Within rev-vdW-DF2, CH3C(C)C(CC)CHCHCC adsorbed on Ru(0001) is found to have a d_min(C–Ru), adsorbate C to surface Ru of 1.97 Å and a longest intra-adsorbate C-C bond length of 1.51 Å.